1. substitutional N on the O site in amorphous In-Zn-O (In:Zn = 5:1): r²SCAN (remark: a learned potential made the glass; not checked against measurements, and a related check on crystals missed; a single hole may be bound too weakly) standard deviation over sites of the effective correlation energy U 0.51 eV